rev-vdW-DF2 predicts that Sn2PtWS3Se5 in Pm, #6 has a calculated band gap of 0.00 eV.
HSE12+SOC predicts that η-AuSn4 in Ccce, #68 has a density of states within about 0.2 eV of the Fermi level of 0.364 states/eV per atom.